First-principles data

[transition-state theory on HSE06-D3(BJ)//r²SCAN+rVV10] methylated amorphous SiO2 with 2.8 × 10¹⁴ Si-CH3/cm² and 1.4 × 10¹⁴ OH/cm² (SiOCH model), (benzene)(1,3-cyclohexadiene)ruthenium adsorbed on a full inhibitor layer of bis(dimethylamino)dimethylsilane (bound by SiMe2(NMe2)2 + H* → SiC4H12N* + C2H7N; 0.7 per nm²), 1.45 nm² cell (remark: not checked against measurements; one patch of a glass that a learned potential made; the slab may have a lower form; with estimated vibrations): Arrhenius activation energy of molecular desorption at 250 °C = 0.65 eV, lg(k_des/s⁻¹), molecular desorption, T = 150 °C = 10.1, lg(k_des/s⁻¹), molecular desorption, T = 250 °C = 11.6, lg(k_des/s⁻¹), molecular desorption, T = 350 °C = 12.6
[transition-state theory on optB88-vdW//r²SCAN+rVV10] hydroxylated m-ZrO2(-111) slab carrying 4.5 bridging OH per nm², tetrakis(ethylmethylamido)hafnium adsorbed, 1.33 nm² cell (remark: not checked against measurements; includes a rearrangement of the surface): Arrhenius activation energy of molecular desorption at 250 °C = 2.03 eV, lg(k_des/s⁻¹), molecular desorption, T = 150 °C = 0.6, lg(k_des/s⁻¹), molecular desorption, T = 250 °C = 5.3, lg(k_des/s⁻¹), molecular desorption, T = 350 °C = 8.4, lg(k_des/s⁻¹), molecular desorption, T = 450 °C = 10.6
[transition-state theory on rev-vdW-DF2//r²SCAN+rVV10] bare (110) face of molybdenum, bis(acetylacetonato)dioxomolybdenum adsorbed on a full inhibitor layer of aniline (bound by aniline → C6H6N* + ½ H2; 2.6 per nm²), less one molecule per cell,, 1.54 nm² cell (remark: not checked against measurements; with estimated vibrations): Arrhenius activation energy of molecular desorption at 250 °C = 4.96 eV, lg(k_des/s⁻¹), molecular desorption, T = 150 °C = -36.9, lg(k_des/s⁻¹), molecular desorption, T = 250 °C = -25.5, lg(k_des/s⁻¹), molecular desorption, T = 350 °C = -17.9
[transition-state theory on r²SCAN+rVV10] bare (0001) face of ruthenium, RuO4 adsorbed on a full inhibitor layer of aniline (bound by aniline → C6H6N* + ½ H2; 1.9 per nm²), less one molecule per cell,, 1.57 nm² cell (remark: not checked against measurements; with estimated vibrations): Arrhenius activation energy of molecular desorption at 250 °C = 4.69 eV, log10 of the desorption prefactor of the molecularly adsorbed species in s⁻¹ at 250 °C = 17.7, lg(k_des/s⁻¹), molecular desorption, T = 150 °C = -38.1, lg(k_des/s⁻¹), molecular desorption, T = 250 °C = -27.4, lg(k_des/s⁻¹), molecular desorption, T = 350 °C = -20.2
[transition-state theory on optB88-vdW//r²SCAN+rVV10] amorphous Si3N4 with 4.3 NH2 and 4.3 NH per 100 Å² of surface, Mo(CO)6 adsorbed on a full inhibitor layer of hexafluoroacetylacetone (enol) (bound by Hhfac + NH2* → C5HO2F6* + NH3; 1.7 per nm²), 1.16 nm² cell (remark: not checked against measurements; one patch of a glass that a learned potential made; the slab has a lower form; with estimated vibrations): Arrhenius activation energy of molecular desorption at 250 °C = 0.53 eV, lg(k_des/s⁻¹), molecular desorption, T = 150 °C = 10.0, lg(k_des/s⁻¹), molecular desorption, T = 250 °C = 11.3, lg(k_des/s⁻¹), molecular desorption, T = 350 °C = 12.1
[transition-state theory on rev-vdW-DF2//r²SCAN+rVV10] amorphous Al2O3 surface bearing 7.2 OH groups per nm², MoCl5 adsorbed on a full inhibitor layer of pyrrole (bound by pyrrole + OH* → C4H4N* + H2O; 2.7 per nm²), less one molecule per cell,, 1.11 nm² cell (remark: not checked against measurements; one patch of a glass that a learned potential made; the slab has a lower form; with estimated vibrations): Arrhenius activation energy of molecular desorption at 400 °C = 1.47 eV, lg(k_des/s⁻¹), molecular desorption, T = 250 °C = 3.5, lg(k_des/s⁻¹), molecular desorption, T = 400 °C = 6.7, lg(k_des/s⁻¹), molecular desorption, T = 550 °C = 8.7
[transition-state theory on optB88-vdW//r²SCAN+rVV10] bare (110) face of tungsten, trimethylaluminium adsorbed, 1.13 nm² cell (remark: not checked against measurements): Arrhenius activation energy of molecular desorption at 250 °C = 1.68 eV, lg(k_des/s⁻¹), molecular desorption, T = 150 °C = -0.3, lg(k_des/s⁻¹), molecular desorption, T = 250 °C = 3.6, lg(k_des/s⁻¹), molecular desorption, T = 350 °C = 6.2, lg(k_des/s⁻¹), molecular desorption, T = 450 °C = 8.0
[transition-state theory on rev-vdW-DF2//r²SCAN+rVV10] amorphous HfO2 surface bearing 6.7 OH groups per nm², HfCl4 adsorbed on a full inhibitor layer of ethanethiol (bound by EtSH + OH* → C2H5S* + H2O; 3.3 per nm²), less one molecule per cell,, 1.19 nm² cell (remark: not checked against measurements; one patch of a glass that a learned potential made; with estimated vibrations): Arrhenius activation energy of molecular desorption at 250 °C = 1.65 eV, lg(k_des/s⁻¹), molecular desorption, T = 150 °C = -1.5, lg(k_des/s⁻¹), molecular desorption, T = 250 °C = 2.3, lg(k_des/s⁻¹), molecular desorption, T = 350 °C = 4.8
[transition-state theory on optB88-vdW//r²SCAN+rVV10] OH-terminated a-WO3 (4.1 OH/nm²) as a model for tungsten native oxide, tetrakis(dimethylamido)hafnium adsorbed on a full inhibitor layer of (dimethylamino)trimethylsilane (bound by SiMe3(NMe2) + H* → SiC3H9* + C2H7N; 2.7 per nm²), less one molecule per cell,, 1.46 nm² cell (remark: not checked against measurements; one patch of a glass that a learned potential made; with estimated vibrations): Arrhenius activation energy of molecular desorption at 250 °C = 0.92 eV, lg(k_des/s⁻¹), molecular desorption, T = 150 °C = 8.1, lg(k_des/s⁻¹), molecular desorption, T = 250 °C = 10.2, lg(k_des/s⁻¹), molecular desorption, T = 350 °C = 11.6
[transition-state theory on rev-vdW-DF2//r²SCAN+rVV10] clean (110)-oriented RuO2 surface, H2 adsorbed, 1.18 nm² cell (remark: this method missed its lab check on desorption; its electronic state is in doubt; r2SCAN+rVV10's magnetism here may be an artefact): Arrhenius activation energy of molecular desorption at 250 °C = 0.38 eV, lg(k_des/s⁻¹), molecular desorption, T = 150 °C = 10.5, lg(k_des/s⁻¹), molecular desorption, T = 250 °C = 11.4, lg(k_des/s⁻¹), molecular desorption, T = 350 °C = 11.9, lg(k_des/s⁻¹), molecular desorption, T = 450 °C = 12.4
[transition-state theory on optB88-vdW//r²SCAN+rVV10] bare TiN(100), MoO2Cl2 adsorbed on a full inhibitor layer of hexamethyldisilazane (bound by SiMe3(NHSiMe3) → Si2C6H18N* + ½ H2; 1.7 per nm²), 1.78 nm² cell (remark: not checked against measurements; its electronic state is in doubt; with estimated vibrations): Arrhenius activation energy of molecular desorption at 400 °C = 3.22 eV, lg(k_des/s⁻¹), molecular desorption, T = 250 °C = -11.9, lg(k_des/s⁻¹), molecular desorption, T = 400 °C = -5.0, lg(k_des/s⁻¹), molecular desorption, T = 550 °C = -0.6
[transition-state theory on optB88-vdW//r²SCAN+rVV10] amorphous MoO3 with 4.1 OH per nm² (a model of molybdenum's native oxide), MoOF4 adsorbed, 1.46 nm² cell (remark: not checked against measurements; one patch of a glass that a learned potential made): Arrhenius activation energy of molecular desorption at 250 °C = 0.90 eV, lg(k_des/s⁻¹), molecular desorption, T = 150 °C = 6.2, lg(k_des/s⁻¹), molecular desorption, T = 250 °C = 8.3, lg(k_des/s⁻¹), molecular desorption, T = 350 °C = 9.6, lg(k_des/s⁻¹), molecular desorption, T = 450 °C = 10.6
[transition-state theory on ωB97M-V//r²SCAN+rVV10] amorphous Si2N2O (1.7 NH2/nm², 3.4 OH/nm², 3.4 NH/nm²), bis(ethylcyclopentadienyl)ruthenium adsorbed, 1.18 nm² cell (remark: not checked against measurements; one patch of a glass that a learned potential made; the slab has a lower form): Arrhenius activation energy of molecular desorption at 250 °C = 0.93 eV, lg(k_des/s⁻¹), molecular desorption, T = 150 °C = 6.3, lg(k_des/s⁻¹), molecular desorption, T = 250 °C = 8.4, lg(k_des/s⁻¹), molecular desorption, T = 350 °C = 9.9, lg(k_des/s⁻¹), molecular desorption, T = 450 °C = 10.9
[transition-state theory on r²SCAN+rVV10] wurtzite CoO(0001) with 5.7 bridging OH per nm² (a model of cobalt's native oxide), 3-hexyne adsorbed, 1.40 nm² cell (remark: not checked against measurements): Arrhenius activation energy of molecular desorption at 250 °C = 0.66 eV, log10 of the desorption prefactor of the molecularly adsorbed species in s⁻¹ at 250 °C = 16.8, lg(k_des/s⁻¹), molecular desorption, T = 150 °C = 8.9, lg(k_des/s⁻¹), molecular desorption, T = 250 °C = 10.5, lg(k_des/s⁻¹), molecular desorption, T = 350 °C = 11.5, lg(k_des/s⁻¹), molecular desorption, T = 450 °C = 12.2
[transition-state theory on rev-vdW-DF2//r²SCAN+rVV10] amorphous Ta2O5 with 4.7 OH per nm², HfCl4 adsorbed on a full inhibitor layer of (dimethylamino)trimethylsilane (bound by SiMe3(NMe2) + H* → SiC3H9* + C2H7N; 3.9 per nm²), less one molecule per cell,, 1.27 nm² cell (remark: not checked against measurements; one patch of a glass that a learned potential made; the slab has a lower form; with estimated vibrations): Arrhenius activation energy of molecular desorption at 250 °C = 0.57 eV, lg(k_des/s⁻¹), molecular desorption, T = 150 °C = 10.7, lg(k_des/s⁻¹), molecular desorption, T = 250 °C = 12.0, lg(k_des/s⁻¹), molecular desorption, T = 350 °C = 12.9